Ni$_3$B (space group Pnma, #62), geometry optimized at the r²SCAN level, axis convention c < a < b; HSE06; areal ballistic conductance for transport normal to the (111) plane 0.710 ×10¹⁵ S/m²
YZn$_3$ (space group Pnma, #62), at the r2SCAN equilibrium geometry, lattice constants ordered b < a < c; HSE06; areal ballistic conductance for transport normal to the (001) plane 0.318 ×10¹⁵ S/m²; areal ballistic conductance for transport normal to the (100) plane 0.418 ×10¹⁵ S/m²; areal ballistic conductance for transport normal to the (010) plane 0.483 ×10¹⁵ S/m²; areal ballistic conductance for transport normal to the (110) plane 0.466 ×10¹⁵ S/m²; areal ballistic conductance for transport normal to the (101) plane 0.426 ×10¹⁵ S/m²; areal ballistic conductance for transport normal to the (011) plane 0.469 ×10¹⁵ S/m²